Compound; Case; Functional; Remark; Result
loss of one I atom from adsorbed SiH2I to the surface, forming SiH2* and I*, on Si-terminated MoSi2(112) in the tetragonal phase; -; rev-vdW-DF2; this method missed its lab check; forward barrier E_a,fwd, referenced to the adsorbed reactant 0.36 eV
reaction Ru(CH2CHCHCH2)(PhEt)* → Ru(cyclo[C(CHCH3)CHCHCHCHCH])(CH2CHCHCH2)* + H* on Ru(0001) precovered with 1.3 PhEt per nm²; 1.59 nm² cell, PhEt: ethylbenzene; r²SCAN+rVV10//rev-vdW-DF2; the same calculation in rev-vdW-DF2 missed its lab check on clean surfaces' barriers; "forward barrier E_a,fwd, referenced to the adsorbed reactant 0.40 eV; transition-state energy referenced to the vapor-phase reactant -2.62 eV; transition-state energy relative to that on the clean surface, both referenced to the gas phase 0.83 eV"
Al(CH3)2Br(ads) → Al(CH3)2(ads) + Br(ads) on the Mo(321) surface; -; RPBE//rev-vdW-DF2; the barrier may be too low, as DFT didn't follow the whole path; "forward barrier E_a,fwd, referenced to the adsorbed reactant 0.14 eV; transition-state energy referenced to the vapor-phase reactant -1.40 eV"
reaction Ti(N(CH3)2)2(Cp)* → Ti(N(CH3)2)2* + (Cp)* on N/Ti-terminated TiN(100); -; RPBE//rev-vdW-DF2; DFT didn't follow the whole path; forward barrier E_a,fwd, referenced to the adsorbed reactant 1.14 eV
COOH(ads) → CO(ads) + OH(ads) on mixed-terminated (Al/Co) CoAl(110); -; RPBE//rev-vdW-DF2; -; forward barrier E_a,fwd, referenced to the adsorbed reactant 0.49 eV
PH2(ads) → PH(ads) + H(ads) on Si-terminated IrSi(011) (axes b < a < c); -; rev-vdW-DF2; this method missed its lab check; forward barrier E_a,fwd, referenced to the adsorbed reactant 0.59 eV
the reaction SiH2I2* → SiH2I* + I* on Co/Si-terminated CoSi(100); -; r²SCAN+rVV10//rev-vdW-DF2; "the same calculation in rev-vdW-DF2 missed its lab check; an adsorbate has partly split; it probably has a faster way to split; the slab's lower magnetic state isn't used"; forward barrier E_a,fwd, referenced to the adsorbed reactant 0.14 eV
the reaction RuCl(CO)* → RuCl* + CO* on Al-terminated RuAl(100) precovered with 5.6 I per nm²; 1.07 nm² cell; rev-vdW-DF2; "this method missed its lab check on clean surfaces' barriers; the barrier may be too high, as the path starts above the reactants' lowest state; the saddle has no imaginary mode on a rigid slab; the surface itself rearranges"; "forward barrier E_a,fwd, referenced to the adsorbed reactant 1.73 eV; transition-state energy relative to that on the clean surface, both referenced to the gas phase 0.96 eV"
conversion of the ring species cyclo[C(CH2CH3)(SiI)CHCHCHCH]* to cyclo[C(CH2CH3)(Si)CHCHCHCH]* with release of I* onto Ni/Si-terminated NiSi(111); -; RPBE//rev-vdW-DF2; "the saddle has no imaginary mode on a rigid slab; the surface itself rearranges; the barrier may be too low, as DFT didn't follow the whole path"; forward barrier E_a,fwd, referenced to the adsorbed reactant 0.13 eV
transformation of surface-bound Ta(NH3)F into surface-bound Ta(NH2)(HF) on the nitrogen-terminated (10-11) face of epsilon-TaN; -; RPBE//rev-vdW-DF2; -; forward barrier E_a,fwd, referenced to the adsorbed reactant 2.00 eV
the reaction Rh(CH3C(O)CHC(CH2)O)(acac)* → Rh(acac)* + CH3C(O)CHC(CH2)O* on Si-terminated MnP-type RhSi(011) (axes b < a < c); acac: acetylacetonate; optB88-vdW//rev-vdW-DF2; "the same calculation in rev-vdW-DF2 missed its lab check; the surface itself rearranges; the saddle is mainly another motion than the bond's breaking"; forward barrier E_a,fwd, referenced to the adsorbed reactant 0.14 eV
the reaction CH3CH(CH)CH3* → CH3CH(C)CH3* + H* on Al-terminated γ-TiAl(110); -; rev-vdW-DF2; this method missed its lab check; forward barrier E_a,fwd, referenced to the adsorbed reactant 0.39 eV
elementary step SiHOC(CH3)(CHC(CH3)(O))* → SiOC(CH3)(CHC(CH3)(O))* + H* over the Co(0001) slab; -; rev-vdW-DF2; this method missed its lab check; forward barrier E_a,fwd, referenced to the adsorbed reactant 0.57 eV
reaction Al(iPr-amd)Cl* → AlCl* + iPr-amd* on Al/Ni-terminated NiAl(110); iPr-amd: N,N'-diisopropylacetamidinate; r²SCAN+rVV10//rev-vdW-DF2; "the same calculation in rev-vdW-DF2 missed its lab check; the saddle has no imaginary mode on a rigid slab; DFT didn't follow the whole path"; forward barrier E_a,fwd, referenced to the adsorbed reactant 0.96 eV
surface reaction CNH2_ads → CNH_ads + H_ads on C54-type TiSi2(131) terminated by both Si and Ti atoms (axis convention a < b < c); -; RPBE//rev-vdW-DF2; -; forward barrier E_a,fwd, referenced to the adsorbed reactant 1.32 eV
transformation of surface-bound MoO2(NH2) into surface-bound MoO(NH)(OH) on the Mo/N-terminated (001) facet of β-phase Mo2N; -; rev-vdW-DF2; this method missed its lab check; forward barrier E_a,fwd, referenced to the adsorbed reactant 1.54 eV